DFT results

1. amorphous InGaZnO4 of low density (4.75 g/cm³), Ga atom (with a share of the trapped electrons; neighbours O at 1.94, 1.97 and 1.98 Å; nearest metal Zn at 2.55 Å; 1.5 Å from the defect) at an O vacancy (charge 0; the missing O was bonded to 1 Ga and 2 Zn; nearest metals Ga at 1.5 Å, Zn at 1.7 Å, Zn at 2.8 Å, In at 3.1 Å and Ga at 3.6 Å): DFT (r2SCAN) (remark: not checked against measurements; a learned potential made the glass; with the core hole its sign may differ) initial-state Ga 1s binding-energy shift (relative to its element's mean in the defect-free film) 0.34 eV, initial-state Ga 1s binding-energy shift (relative to the same atom without the defect) -0.06 eV
2. amorphous indium gallium oxide with an atomic In:Ga ratio of 1:1, Ga atom (bonded to 5 O; to 4 O without the defect; 3.61 Å from the defect) at interstitial H (charge -1; as H on metal; nearest metals In at 1.9 Å, In at 2.3 Å, In at 2.7 Å, In at 3.2 Å and Ga at 3.4 Å): DFT (r2SCAN) (remark: not checked against measurements; a learned potential made the glass; usually not the lowest form at this charge; without the cell's charged background, about 0.2 eV higher per unit of positive charge; with the core hole its sign may differ) initial-state Ga 1s binding-energy shift (relative to its element's mean in the defect-free film) 0.07 eV, initial-state Ga 1s binding-energy shift (relative to the same atom without the defect) -0.21 eV
3. amorphous In-Ga-Zn oxide (In:Ga:Zn = 1:3:6), Ga atom (bonded to 4 O; 2.96 Å from the defect) at interstitial H (charge -1; as H on metal; nearest metals Zn at 1.7 Å, Zn at 1.7 Å, Zn at 2.9 Å, Ga at 3.0 Å and Zn at 3.3 Å): DFT (r2SCAN) (remark: not checked against measurements; a learned potential made the glass; usually not the lowest form at this charge; includes a lasting rearrangement of the glass; without the cell's charged background, about 0.2 eV higher per unit of positive charge; with the core hole its sign may differ) initial-state Ga 1s binding-energy shift (relative to its element's mean in the defect-free film) 0.09 eV, initial-state Ga 1s binding-energy shift (relative to the same atom without the defect) 0.10 eV
4. Ga2O3 (amorphous), Ga atom (with a share of the trapped electrons; neighbours O at 1.87, 1.88 and 1.95 Å; nearest metal Ga at 2.44 Å; 1.71 Å from the defect) at an O vacancy holding one H (charge -1; as H on metal; the missing O was bonded to 3 Ga; nearest metals Ga at 1.5 Å, Ga at 1.7 Å, Ga at 2.2 Å, Ga at 2.9 Å and Ga at 3.4 Å): DFT (r2SCAN) (remark: not checked against measurements; a learned potential made the glass; metals trap two of the electrons, and in HSE06 such forms are almost never as stable as charge +1; includes a lasting rearrangement of the glass; without the cell's charged background, about 0.2 eV higher per unit of positive charge; with the core hole its sign may differ) initial-state Ga 1s binding-energy shift (relative to its element's mean in the defect-free film) -0.08 eV, initial-state Ga 1s binding-energy shift (relative to the same atom without the defect) -0.12 eV
5. amorphous In-Ga-Zn-O (In:Ga:Zn = 1:3:2), Ga atom (bonded to 4 O; 2.14 Å from the defect) at an O vacancy (charge 0; the missing O was bonded to 3 Ga; nearest metals Ga at 1.4 Å, Ga at 1.7 Å, Ga at 2.1 Å, Ga at 3.5 Å and Ga at 3.5 Å): DFT (r2SCAN) (remark: not checked against measurements; a learned potential made the glass; with the core hole its sign may differ) initial-state Ga 1s binding-energy shift (relative to its element's mean in the defect-free film) 0.68 eV, initial-state Ga 1s binding-energy shift (relative to the same atom without the defect) 0.27 eV
6. amorphous In-Ga-Zn-O (In:Ga:Zn = 1:2:1), Ga atom (bonded to 4 O; 3.42 Å from the defect) at an O vacancy holding two H (charge 0; as two H on metals; the missing O was bonded to 1 Ga and 3 Zn; nearest metals Zn at 1.7 Å, Zn at 1.9 Å, Zn at 1.9 Å, Ga at 2.4 Å and In at 3.5 Å): DFT (r2SCAN) (remark: not checked against measurements; a learned potential made the glass; includes a lasting rearrangement of the glass; with the core hole its sign may differ) initial-state Ga 1s binding-energy shift (relative to its element's mean in the defect-free film) -0.05 eV, initial-state Ga 1s binding-energy shift (relative to the same atom without the defect) 0.01 eV
7. amorphous Ga-Zn oxide (Ga:Zn = 2:1), Ga atom (bonded to 4 O; 3.74 Å from the defect) at an O vacancy holding one H (charge -1; as H on metal; the missing O was bonded to 3 Ga; nearest metals Ga at 1.4 Å, Ga at 1.6 Å, Ga at 2.2 Å, Ga at 3.4 Å and Zn at 3.4 Å): DFT (r2SCAN) (remark: not checked against measurements; a learned potential made the glass; metals trap two of the electrons, and in HSE06 such forms are almost never as stable as charge +1; without the cell's charged background, about 0.2 eV higher per unit of positive charge; with the core hole its sign may differ) initial-state Ga 1s binding-energy shift (relative to its element's mean in the defect-free film) -0.43 eV, initial-state Ga 1s binding-energy shift (relative to the same atom without the defect) 0.07 eV